compound & space group & case & theory & remark & result \\
\hline
Ti$_4$CrPd$_3$ & P4/mmm & - & r2SCAN + SOC & - & orbital moments (spins along a, Cr) -0.009 μB \\
Sm/Cd$_2$SeTe (001) interface & - & - & r2SCAN with HSE06 band edges & this method failed a lab check: a barrier's change between two contacts on one III–V crystal; this method failed a lab check: a barrier's change between two nitrides or other such compounds on Si or Ge; 4f levels left out & electron barrier -0.01 eV; hole barrier 1.10 eV \\
LiH$_2$PO$_3$ & Pna2$_1$ & 300 K & DFT (r2SCAN) & - & frequency below which heat is carried in 100 nm grains (50%) 66 cm-1 \\
double perovskite Ba$_2$TmNbO$_6$ & - & substitutional nitrogen impurity at the oxygen site ($\mathrm{N_{O}}$), Δμ at the growth limit of lowest defect ΔH$_f$ & r2SCAN with HSE06 band edges & further charges may be stable & formation energy with Fermi level at valence band top (charge +3) -2.16 eV; formation energy with Fermi level at valence band top (charge +2) -1.24 eV; formation energy with Fermi level at valence band top (charge +1) 0.46 eV \\
Cr2B3 & Cmcm & - & DFT (r2SCAN) & - & Curie Weiss temperature 26 K \\
Sn4GeTe4Se & R3m & electrons & HSE06 + SOC & - & highest power factor over relaxation time (300 K) 13 ×10¹⁰ W/(m K² s); highest power factor over relaxation time (600 K) 47 ×10¹⁰ W/(m K² s); highest power factor over relaxation time (900 K) 99 ×10¹⁰ W/(m K² s) \\
InS & P63/mmc & - & HSE06 + SOC & - & undoped Seebeck coefficient (c, 900 K) 5 μV/K \\
Ti3O3N2 & Cm & - & r2SCAN + SOC & - & undoped conductivity over relaxation time (best conducting, 900 K) 0.00015 ×10¹⁸ per Ω m s; undoped conductivity over relaxation time (second, 900 K) 3.1e-05 ×10¹⁸ per Ω m s; undoped conductivity over relaxation time (third, 900 K) 1.2e-05 ×10¹⁸ per Ω m s \\
Zr2MnPt3Si4 & P-4m2 & - & r2SCAN + SOC & - & magnetic anisotropy constant 0.30 MJ/m³; magnetic anisotropy energy 0.30 meV per magnetic atom \\
Sr$_3$CuRhO$_6$ & C2/c & - & r2SCAN shifted to the HSE06 gap & - & refractive index at 589 nm 1.51 \\
cubic AlN & F-43m & substitutional vanadium impurity at the aluminum site, Δμ at the growth limit of lowest defect ΔH$_f$ & r2SCAN with HSE06 band edges & - & formation energy with Fermi level in mid gap 1.09 eV \\
ZnIn$_2$Te$_3$S & P1 & - & r2SCAN+rVV10 & - & rms displacement at 298 K (Zn, a) 0.128 Å; rms displacement at 298 K (Zn, b) 0.130 Å; rms displacement at 298 K (Zn, c) 0.127 Å; rms displacement at 298 K (In, a) 0.126 Å; rms displacement at 298 K (In, b) 0.124 Å; rms displacement at 298 K (In, c) 0.119 Å \\
La$_2$Ni$_3$PtGe$_4$ & P-4m2 & - & DFT (r2SCAN) & - & field gradient Vzz (Pt) -8.48 ×10²¹ V/m²; field gradient's asymmetry (Pt) 0.00 \\
Ir$_2$Zn$_5$Ga & Immm & - & DFT (r2SCAN) & - & field gradient Vzz (Ir) -11.9 ×10²¹ V/m²; field gradient's asymmetry (Ir) 0.40; quadrupole coupling size (Ir) 236 MHz; highest NQR line (Ir) 121 MHz \\
Sr$_2$CaSe$_3$ & P-3m1 & free holes & r2SCAN + SOC & - & Seebeck coefficient at 300 K (doping 1e+21 per cm³) 35 μV/K \\
Sr$_5$Co$_3$F$_{19}$ & Cc & - & r2SCAN+U & - & mean Bader basin volume (Sr) 16.5 Å³; mean Bader basin volume (Co) 7.3 Å³; mean Bader basin volume (F) 13.8 Å³ \\
CaMg$_{14}$Cu & Amm2 & - & DFT (r2SCAN) & - & mean Bader charge (Mg) 0.14 e \\
BaNi(SO$_4$)$_2$ & C2/m & 300 K & r2SCAN+U & - & frequency below which heat is carried (50%) 66 cm-1; frequency below which heat is carried (90%) 223 cm-1 \\
Cu2CdGeSeS3 & Cm & - & DFT (r2SCAN) & - & rms displacement at 298 K (S, a) 0.099 Å; rms displacement at 298 K (S, b) 0.099 Å; rms displacement at 298 K (S, c) 0.096 Å \\
CaRhIrP2 & C2/m & - & DFT (r2SCAN) & - & field gradient's asymmetry (Rh) 0.27 \\
Rb$_3$PaU$_3$Se$_8$ & R-3m & - & r2SCAN+rVV10 & - & mean Bader charge (Rb) 0.80 e; mean Bader charge (Pa) 2.06 e; mean Bader charge (U) 1.85 e; mean Bader charge (Se) -1.25 e \\
Al$_3$O$_3$N & R-3m & substitutional carbon impurity at the nitrogen site ($\mathrm{C_{N}}$), Δμ at the growth limit of lowest defect ΔH$_f$ & r2SCAN with HSE06 band edges & - & formation energy with Fermi level at valence band top (charge +3) -0.49 eV; formation energy with Fermi level at valence band top (charge +2) 0.10 eV \\
SnO (001)/Bi$_4$Ge$_3$O$_{12}$ (100) & - & - & r2SCAN+rVV10 with HSE06 band edges & this method missed its lab check & conduction offset (film less substrate) -1.19 eV \\
Np2OF8 & Immm & - & r2SCAN+rVV10 & - & electrons per atom (filled shells, F 2p) 5.3; band centre from the valence band top (filled shells, F 2p) -4.03 eV \\
BaAg$_2$S$_2$ & P-3m1 & substitutional gadolinium impurity at the silver site ($\mathrm{Gd_{Ag}}$), Δμ at the growth limit of lowest defect ΔH$_f$ & r2SCAN with HSE06 band edges & further charges may be stable & formation energy with Fermi level in mid gap 2.08 eV \\
MoO$_3$/WSe$_2$ vdW heterojunction & - & - & r2SCAN+rVV10 & unreliable, as it has next to no gap & spacing 2.946 Å \\
CaGa2S4 & Cccm & electrons & HSE06 + SOC & - & Seebeck coefficient at 300 K (doping 1e+21 per cm³) -34 μV/K \\
MgNbCoIr & F-43m & - & r2SCAN + SOC & - & orbital moments (spins along c, Co) 0.045 μB; orbital moments (spins along c, Ir) 0.028 μB; orbital moments (spins along a, Co) 0.041 μB; orbital moments (spins along a, Ir) 0.015 μB \\
HfNiAu & Cmcm & - & DFT (r2SCAN) & - & field gradient Vzz (Hf) -1.72 ×10²¹ V/m²; field gradient's asymmetry (Hf) 0.28; quadrupole coupling size (Hf) 140 MHz; highest NQR line (Hf) 29.8 MHz \\
CuS$_2$F & C222$_1$ & - & r2SCAN+rVV10 & - & rms displacement at 298 K (F, a) 0.110 Å; rms displacement at 298 K (F, b) 0.132 Å; rms displacement at 298 K (F, c) 0.121 Å \\
RhPt$_6$Sb & P4/mmm & - & r2SCAN + SOC & - & magnetic anisotropy constant -4.36 MJ/m³; magnetic anisotropy energy -3.4 meV per magnetic atom \\
ScCoNiP$_2$ & I-4m2 & - & r2SCAN + SOC & - & magnetic anisotropy constant -0.053 MJ/m³; magnetic anisotropy energy -0.021 meV per magnetic atom \\